Calculated properties

Crystal & Space group & System & Method & Result & experiment \\
\hline
Na3SeF & Pm-3m, no. 221 & - & SevenNet-l3i5 (machine-learned potential) & atomic volume 18 A^3/atom & - \\
In4AlPAs4 & R3m, no. 160 & uniaxial [11-20] strain of -1% & HSE06 & lowest ω_opt(Γ) (< 0 if imaginary) 35.86 1/cm & - \\
RbK2ScCl6 & R-3, no. 148 & - & PET-OMat-S (machine-learned potential) & atomic volume 33 A^3/atom & - \\
B4 MgSe & - & (0001) in-plane biaxial strain of +2% & r2SCAN+D3(BJ)-ATM & calculated minimum vertical band gap 3.163 eV & unstrained MgSe (zinc blende, F-43m): band gap 4.05 eV (300 K) \\